Within rev-vdW-DF2//r²SCAN+rVV10, the etch step (*O)3SiCl + HF(g) → (*O)3SiF + HCl(g) (HF replacing Cl) on hydroxylated α-cristobalite SiO2(101) (4.9 OH/nm², single silanols) (1.63 nm² supercell) (remark: r2SCAN+rVV10 missed its lab check on barriers; a higher saddle may lie on the way) is found to have an activation barrier (from the adsorbed state) of 1.74 eV, a transition-state energy (relative to the separated reactants) of 1.09 eV and a reverse barrier (from the adsorbed products) of 1.86 eV.

CHF3 adsorbed on Ru(0001), with a quarter layer of O in hcp hollows (2×2) (coverage 0.99 per nm², intact) was studied in r²SCAN+rVV10 (remark: not checked against measurements), where its adsorption energy (negative if bound) equals -0.43 eV.

The etch step (*Ge)GeHCl2 + HF(g) → *GeH + GeHCl2F(g) (HF breaking the last Ge-Ge back bond) on hydrogen-terminated germanium (111) with one Ge-H bond per top-layer atom (1.25 nm² supercell) was studied in HSE06-D3(BJ)//r²SCAN+rVV10 (remark: its k-points omit Γ, so the gap may be too wide), where its lowest unoccupied level of the slab (after the step, with any gaseous product gone, relative to vacuum) equals -3.06 eV.

Within detailed balance with unit sticking on optB88-vdW//rev-vdW-DF2, H2(ads) on the mixed Mo–Si termination of tetragonal MoSi2(110) (remark: the same calculation in rev-vdW-DF2 missed its lab check on binding energies) is found to have a log10 of the desorption rate constant in s⁻¹ (200 °C) of 9.3, a log10 of the desorption rate constant in s⁻¹ (300 °C) of 10.1 and a log10 of the desorption rate constant in s⁻¹ (400 °C) of 10.7.